First-principles data

## PtSi in Pnma, shear displacement by [010] across the (001) plane, glide-plane interlayer distance 0.98 Å, b the shortest and c the longest cell axis
RPBE on r²SCAN geometries results
remark: not checked against measurements
unstable stacking fault energy (relaxed only along the normal): 1403 mJ/m²

## wurtzite ZnO in P63mc, vacancy of O, charge +1, spin 1/2, about C3v symmetry, nucleus: O with 4 Zn at 1.94 to 1.99 Å, 1.94 Å from the atom with the most spin, mean of 3 alike
hybrid DFT (HSE06) results
remark: this charge is never the stable one
isotropic ¹⁷O hyperfine coupling a: -17.7 MHz
axial ¹⁷O hyperfine coupling b (A∥ = a + 2b): -3.93 MHz
quadrupole coupling eQVzz/h of ¹⁷O: -0.76 MHz
field-gradient asymmetry η: 0.41
net spin on the atom (in its Voronoi cell): 0.025 electrons
net s spin on the atom (in its PAW sphere): 0.002 electrons